Simulation summary

With PBE, we obtain for delta′-LiAl3 (remark: without LO-TO splitting) a highest-frequency Γ mode without LO–TO splitting of 363 1/cm.